| formula | symmetry | theory | electron effective mass [m_e] |
|---|---|---|---|
| Ag3AsO4 | P-43n | r²SCAN | 0.29 |
| scheelite-type PbWO4 | I4_1/a | r²SCAN | 1.14 |
| GaTeCl | Pnnm | r²SCAN | 0.47 |
| HfSnTe4 | Cmc2_1 | r²SCAN | 0.41 |
| LiBeSb | P63mc | HSE06 with spin-orbit coupling where it matters | 0.35 |
| Na2AgAs | Cmcm | r²SCAN | 0.29 |
| Rb2HfI6 | P4/mnc | r2SCAN+rVV10 | 1.38 |
| vacancy-ordered double perovskite Rb2HfBr6 | - | r2SCAN+rVV10 | 1.64 |